{"compound": "62.6In2O3-37.4ZnO glass (mol%)", "method": "r2SCAN+rVV10", "remark": "a learned potential made the glass", "harmonic vibrational heat capacity per unit mass at 500 K [J/g·K]": 0.434, "harmonic vibrational heat capacity per unit mass at 600 K [J/g·K]": 0.445}